Simulation summary

Y6CO3N2 (space group C2/m, No. 12) / r2SCAN / mean net atomic charge of Y from Bader analysis: 1.85 e / mean net atomic charge of C from Bader analysis: -2.35 e / mean net atomic charge of O from Bader analysis: -1.56 e / mean net atomic charge of N from Bader analysis: -2.03 e